1. Se-doped SnO₂ (P42/mnm, 3.12% of O sites substituted, 1.7×10²¹ cm⁻³), periodic array of neutral dopants, undoped r2SCAN lattice, site symmetry m, no SOC: r²SCAN (remark: not checked against measurements; another form is close in energy, and other methods may prefer it) doping-induced shift of the lowest sublevel of the split valence band edge -0.146 eV, spectral weight (SW) of the lowest of the levels split from the top of the valence band 78 %, ΔE on doping of the 2nd-lowest split VBM level 0.606 eV, second-lowest-sublevel spectral weight of the split valence band edge Ev 8 %